rev-vdW-DF2 predicts that C2H5 on Ir(211) has a shortest C-Ir distance (adsorbate C, surface Ir) of 2.10 Å, a shortest H-Ir distance (adsorbate H, surface Ir) of 1.84 Å, a longest carbon-hydrogen bond length in the adsorbate of 1.21 Å and a C-C bond length of the adsorbed species of 1.52 Å. rev-vdW-DF2 predicts that decomposition of adsorbed CC(O)O to adsorbed CO2 and adsorbed atomic carbon on the Mo(321) surface (remark: not checked against measurements) has an energy of reaction with all species adsorbed separately of 0.05 eV. transition-state theory on r2SCAN+rVV10 gives the reaction Si3H8(g) → SiH(SiH3)2* + H* (dissociative adsorption) at the two atoms of one dimer (bare Ge and bare Ge) on clean Si(001)-2×1 (2.36 nm² cell) (remark: this method missed its lab check on barriers) a lg(k/s⁻¹), adsorbed state → TS, at 800 °C of 9.9 and a lg(k/s⁻¹), adsorbed state → TS, at 1000 °C of 10.1. HSE06 predicts that Sb incorporated on the Zn sublattice in zinc(II) oxide (charge +2, spin 1/2, about C3v symmetry, nucleus: Zn with 4 O at 1.93 to 2.08 Å, 3.35 Å from the atom with the most spin, mean of 6 alike) (remark: this charge is never the stable one; the isotropic part lacks core polarization) has a ⁶⁷Zn HFC tensor eigenvalue of least magnitude of 1.79 MHz, a ⁶⁷Zn principal hyperfine coupling constant (intermediate in magnitude) of 1.85 MHz and a ⁶⁷Zn principal hyperfine coupling constant (largest in magnitude) of 2.96 MHz. r2SCAN on r2SCAN+rVV10 geometries gives a surface W atom (bonded to 10 W, and to O of the adsorbate; level with the adsorbate-free surface's top heavy atom; one of 2 alike) beside reacted acetic acid (split into C2H4O (on W) and O (on W)) on bare W(110) (coverage 0.88 per nm²) (remark: other products may be lower) a ground-state Bader charge of W of 0.33 e, a Bader charge on W in the core-hole state, including the charge of the hole of -0.23 e and a difference between the highest and lowest initial-state W 4f7/2 shifts of like atoms of 0.21 eV. harmonic transition-state theory on rev-vdW-DF2 predicts that *AlI3 → *AlI2 + *I on theta-CuAl2(001) (Al-terminated) (remark: this method missed its lab check on barriers; an earlier saddle may be higher; no saddle was found on the path) has a log10(kf/s⁻¹) at 200 °C of 12.6, a log10(kf/s⁻¹) at 300 °C of 12.8, a log10(kf/s⁻¹) at 400 °C of 13.0, a base-10 logarithm of the per-site reverse rate constant in s⁻¹ at 300 °C and unit coverages of 11.6 and a reactive sticking coefficient at 300 °C (log10) of 0.0. r2SCAN on r2SCAN+rVV10 geometries predicts that a surface O atom (bonded to H and Si, and to Al of the adsorbate; donating an H bond to O; 0.1 Å below the adsorbate-free surface's top heavy atom) beside intact adsorbed AlMeCl2 on amorphous SiO2 surface with OH at an areal density of 4.1 nm⁻² (coverage 0.69 per nm²) (remark: one small patch, and a learned potential made the glass; the surface is metastable, as it has a lower form) has a ground-state Bader charge of O of -1.58 e and a Bader charge on O in the core-hole state, including the charge of the hole of -0.92 e. HSE06 (relaxed in HSE06) gives F_O in a-InGaZnO4 (cooling rate 270 K/ps) (at an O site originally bonded to Ga at 1.90 Å, Ga at 2.04 Å, In at 2.12 Å, In at 2.30 Å) (remark: a learned potential made the glass; not checked against measurements; one site in one model) a transition level (+/-) below Ec of -0.88 eV.